DFT results

With RPBE//r2SCAN+rVV10, we obtain for the reaction O-H* + HfCl4 → O-HfCl3* + HCl (first ligand exchange) on Si(111), with one OH on each top Si atom (lateral cell area of 1.15 nm²) (remark: r2SCAN+rVV10 missed its lab check on barriers; the saddle covers only part of the step) a barrier height referenced to the adsorbed state of 0.23 eV, a transition-state energy relative to the separated reactants of 0.94 eV, a reverse activation energy from an intermediate of 0.36 eV and an effective energy barrier including the desorption step (largest climb from any state to any later state) of 0.94 eV.
Calculations on the reaction Ru(tmm)(CO)3 → Ru(tmm)(CO)2* + CO (Ru(tmm)(CO)3 = tricarbonyl(trimethylenemethane)ruthenium) on dried amorphous SiO2, with strained, exposed Si and 1.4 free OH per nm² (1.45 nm² cell) with HSE06-D3(BJ)//r2SCAN+rVV10 (remark: r2SCAN+rVV10 missed its lab check on barriers; a lower path may exist; one patch of a glass that a learned potential made; the slab has a lower form) yield a surface reaction barrier starting from the adsorbed state of 1.92 eV and a transition-state energy relative to the separated reactants of 1.15 eV.
With rev-vdW-DF2//r2SCAN+rVV10, we obtain for the etch step (*GeH)(*Si)2SiH + H2O(g) → (*Si)2SiH(OH) + *GeH2 (H2O breaking the Si-Ge dimer bond) on H/Si0.5Ge0.5(100)-(2×1) at a coverage of one H on each dimer atom (scission of the 2.46 Å bond at the Si center initially coordinated by one H (1.49 Å), two Si (2.35, 2.36 Å) and one Ge (2.46 Å), 1.22 nm² cell) (remark: r2SCAN+rVV10 missed its lab check on barriers; one random arrangement of the alloy) an E_act (adsorbed reactants → TS) of 1.02 eV, a transition-state energy relative to the separated reactants of 0.85 eV, an activation energy of the reverse reaction of 1.50 eV and an effective barrier (largest energy rise from an earlier to a later state along the pathway) of 1.02 eV.
With r2SCAN+rVV10, we obtain for the reaction InMe3 → InMe2* + Me* (InMe3 = trimethylindium) on OH-terminated amorphous HfO2 (6.7 OH nm⁻²) (slab cell with a surface area of 1.19 nm²) (remark: this method missed its lab check on barriers; one patch of a glass that a learned potential made; the saddle may be that of another motion) a surface reaction barrier starting from the adsorbed state of 0.33 eV and a transition-state energy relative to the separated reactants of -0.93 eV.
Calculations on the reaction H2 → H* + H* (with one H going to the surface's N) on bare cubic TaN(100), distorted (slab cell with a surface area of 1.54 nm²) with r2SCAN+rVV10 (remark: this method missed its lab check on barriers; a structure isn't fully relaxed; the ideal slab's distortion is peculiar to this cell) yield a surface reaction barrier starting from the adsorbed state of 0.59 eV and a transition-state energy relative to the separated reactants of 0.40 eV.
Calculations on the reaction N-SiH2(NEt2)* + N → N-SiH2(NEtCHMe)* + NH (hydrogen abstraction by a radical; following N-H* + SiH2(NEt2)2 → N-SiH2(NEt2)* + HNEt2; the grafted Si is bonded to one NH of the surface) on β-Si3N4(0001) with 6.0 NH2 and 6.0 NH per nm² (1.50 nm² cell) with rev-vdW-DF2//r2SCAN+rVV10 (remark: not checked against measurements) yield an E_act (adsorbed reactants → TS) of 0.27 eV, a transition-state energy relative to the separated reactants of 0.21 eV, an activation barrier for the reverse reaction, starting from the adsorbed products of 0.13 eV and an overall Ea (max. rise from any state to a later state, incl. desorption) of 0.34 eV.
With HSE06-D3(BJ)//r2SCAN+rVV10, we obtain for the reaction RuCpEt(CO)2 → Ru(C5H5)Et(CO)* + CO (RuCpEt(CO)2 = dicarbonyl(cyclopentadienyl)(ethyl)ruthenium) on OH-terminated amorphous Al2O3 (7.2 OH nm⁻²) (slab cell with a surface area of 1.11 nm²) (remark: r2SCAN+rVV10 missed its lab check on barriers; includes a surface proton's move; one patch of a glass that a learned potential made; the slab has a lower form) a surface reaction barrier starting from the adsorbed state of 2.19 eV.